* A-site-ordered perovskite Cu3EuMn4O12, iron-for-manganese substitution (FeMn), 1 in 8: MS1 (remark: not the ground state) near-Fermi-level density of states (DOS, window half-width ≈ 0.4 eV) 0.368 states/eV per atom, spin polarization near EF 47.69 %, total magnetic moment per cell 40.83 Bohr magnetons, maximum local spin moment 6.144 Bohr magnetons
* ordered Sc0.875Al0.125N (space group Pmmm), neutral vacancy on the nitrogen sublattice (VN) (site 3 of 4), 32-atom cell, from the pure elements: DFT (r2SCAN) ΔEf 4.19 eV
* C2Ge2Si3 (space group Cm), neutral vacancy on the carbon sublattice (VC) (site 2 of 4), 42-atom cell: DFT (r2SCAN) near-Fermi-level density of states (DOS, window half-width ≈ 0.4 eV) 0.135 states/eV per atom
* Al2As5Ga4P (space group P1), neutral aluminum interstitial (Al_i), 24-atom cell, from the pure elements: PBEsol+D3(BJ) (remark: doubtful: it includes the strain energy of another functional's geometry) ΔEf 2.25 eV
* ScPt2Zn (space group I4/mmm), neutral Sc vacancy, 32-atom cell: r²SCAN+rVV10 near-Fermi-level density of states (DOS, window half-width ≈ 0.4 eV) 0.288 states/eV per atom
* Pd3CuZn2 (space group P4/mmm), neutral Cu vacancy, 24-atom cell: DFT (PBEsol) near-Fermi-level density of states (DOS, window half-width ≈ 0.4 eV) 0.282 states/eV per atom
* Ca3MgPd8 (space group Cm), neutral interstitial carbon (C_i), 36-atom cell, from the pure elements: PET-OMAD-S (machine-learned potential) ΔEf 1.75 eV
* CdIn4SSb4 (space group R3m): hybrid DFT (HSE06) calculated band-gap energy 0.26 eV
* Bi3GaO6(001) (space group P2_1/c), 12.2 Å film: hybrid DFT (HSE06) (remark: doubtful: the cells may differ in a second way, such as a distortion that only some of them made, so their differences needn't come from the stated change) ionization potential (IP) 5.19 eV
* GaNiTa (space group F-43m), neutral vacancy on the nickel sublattice (VNi), 24-atom cell: DFT (r2SCAN) mean radial displacement of the defect's first coordination shell (positive outward) -0.073 Å, largest host-atom relaxation distance 0.160 Å
* Ni8Cu3 (space group C2/m): PET-OMat-S (machine-learned potential) ΔHf 0.03 eV/atom
* LaMgY (space group I4mm), cadmium-for-magnesium substitution (CdMg), 1 in 9: hybrid DFT (HSE06) substitution energy E_sub -0.45 eV